At the HSE06 on r2SCAN geometries level, a Ga atom (bonded to 4 O; 3.84 Å from the defect) at an O vacancy (charge 0; the missing O was bonded to 1 In, 1 Ga and 2 Zn; nearest metals Zn at 1.7 Å, Ga at 1.8 Å, Zn at 2.3 Å, In at 2.4 Å and Zn at 2.9 Å) in amorphous phase of InGaZnO4 (3 K/ps quench) (remark: such values missed their lab check; a learned potential made the glass) shows a C_Q (e²qQ/h) of ⁷¹Ga of -11.1 MHz.